{"formula": "BaAu3Ga2", "sg": "P6/mmm, no. 191", "case": "V_Au[0], 36-atom cell, from the pure elements", "xc": "r²SCAN", "formation energy [eV]": 0.72}
{"formula": "L10 CoPt", "sg": "P4/mmm", "case": "Na-on-Co substitution, 1 of 16 replaced", "xc": "PET-OMat-S (machine-learned potential)", "substitution energy [eV]": 0.86}
{"formula": "TiNi2Ga", "sg": "P4/mmm, no. 123", "xc": "PBEsol", "electronic density of states near the Fermi level (within about 0.2 eV) [states/eV per atom]": 0.802, "avg. Fermi velocity vF [10⁵ m/s]": 2.639}
{"formula": "MgPbSe2", "sg": "C2/m, no. 12", "case": "(100) face, 16.2 Å film", "xc": "r²SCAN", "computed minimum vertical band gap [eV]": 1.555}